DFT results

CsTbSiS4 (space group P212121), (001) surface, ending in Cs over S, from the bulk band edges by r2SCAN+rVV10 (remark: 4f levels left out) → ionisation energy 3.97 eV
Hg2GeSiAs4 (space group I-4), O on As's site, in the growth that favours it most by r2SCAN+rVV10 with HSE06 band edges → formation energy (E_F = E_g/2) 2.32 eV
hexagonal ErCuGe (erbium copper germanide) (space group P63mc, no. 186), (10-10) surface, terminated by a half-occupied layer of Er over CuGe by r²SCAN → direction-averaged surface stress (tensile positive) -0.6 N/m
ZnMnIn4S8 (space group Cm) by r2SCAN+rVV10 → exfoliation energy per unit area 21.6 meV Å⁻², E_exf 40 meV/atom, work function difference ΔΦ between the two faces of the monolayer 1.67 eV, layer thickness between outermost atomic planes 9.55 angstrom
triclinic Na2Ni(SeO4)2·2H2O (space group P-1, no. 2), (01-2) surface, terminated by H over H, 2 O and Na, from the bulk band edges by HSE06 → conduction band minimum below the vacuum level 2.70 eV
monoclinic Ba2CaSnSe4 (barium calcium tin selenide) (space group P2/m, no. 10), neutral Sn vacancy (V_Sn), at the Sn-rich extreme by r2SCAN+rVV10 → ΔE_f without atomic relaxation 2.89 eV, total moment difference (final − initial) 0.0 μB
Ti2Pt2SnSi (space group Pm), Si vacancy, site 1a at 0.25 0 0.24 by r2SCAN with HSE06 band edges (remark: further charges may be stable) → (+/0) charge transition level above the VBM 0.37 eV, (+/0) charge transition level below the CBM 1.06 eV, (0/−) charge transition level above the VBM 0.66 eV, (0/−) charge transition level below the CBM 0.77 eV, (−/2−) charge transition level above the VBM 0.85 eV, (−/2−) charge transition level below the CBM 0.59 eV
orthorhombic FeCo2Ge2 (iron cobalt germanide) (space group Pmma, no. 51), (100) surface, terminated by a half-occupied layer of CoGe2 over FeCo by r²SCAN → direction-averaged surface stress (tensile positive) 0.5 N/m
rhombohedral MnWF6 (manganese tungsten fluoride) (space group R-3, no. 148), (01-12) surface, terminated by F over 2 F by r2SCAN+U → theoretical band gap energy at the crystal face 1.90 eV
CdP4 (space group P21/c), interstitial H, in the growth that favours it most by r2SCAN with HSE06 band edges → formation energy at the VBM for charge state +1 1.04 eV, formation energy at the VBM for charge state -1 2.13 eV
orthorhombic SrCu2S2 (strontium copper sulfide) (space group Pnma, no. 62), (100) surface, terminated by S over 2 Sr, from the bulk band edges by r²SCAN → conduction band minimum below the vacuum level 2.40 eV
orthorhombic BCa2HN2 (space group Pnma, no. 62), (210) surface, terminated by N over H, from the bulk band edges by r²SCAN → conduction band minimum below the vacuum level 1.22 eV
21R-CSi, (10-11) surface, terminated by Si over C, Si, C and Si, from the bulk band edges by r²SCAN → ionisation energy 5.90 eV; vs observed: CSi (cubic, F-43m): ionisation energy = 7 eV (photoemission threshold)
tetragonal BCa3N3 (space group P4/mmm, no. 123), interstitial H (H_i) by r2SCAN with HSE06 band edges (remark: further charges may be stable) → (+/−) charge transition level above the VBM 1.18 eV, (+/−) charge transition level below the CBM 0.15 eV
orthorhombic Y3ScO6 (yttrium scandium oxide) (space group Cmc21, no. 36), interstitial Sc (Sc_i) by HSE06 (remark: further charges may be stable) → (3+/2+) charge transition level above the VBM 3.72 eV, (3+/2+) charge transition level below the CBM 1.67 eV, (2+/+) charge transition level above the VBM 4.69 eV, (2+/+) charge transition level below the CBM 0.71 eV, (+/0) charge transition level above the VBM 4.81 eV, (+/0) charge transition level below the CBM 0.58 eV
GeSnSe (75% Ge) (space group Pnma, no. 62), random alloy by r2SCAN+rVV10 → atomic volume 24.6 Å³ per atom